DFT results

formula  symmetry  functional  bulk modulus K [GPa]
C2 Ta1 Ti2  C2/c, no. 15  r2SCAN  202